DFT results

DFT-HSE06 run on bixbyite In2O3 (Ia-3), Tc on In's site, charge +2, spin 1, on the In site with 6 O at a mean 2.19 Å, about C2 symmetry, nucleus: Tc with 6 O at 1.90 to 2.13 Å, part of the defect and with the most spin (remark: transition-metal guests' couplings missed their lab check; the orbital term is left out, and may be large) finished: smallest-magnitude principal value of the ⁹⁹Tc hyperfine tensor = -230 MHz, principal value of A(⁹⁹Tc) second largest in magnitude = -339 MHz, ⁹⁹Tc HFC tensor principal component (largest in magnitude) = -387 MHz, ⁹⁹Tc isotropic HFCC from core polarisation alone = -80.7 MHz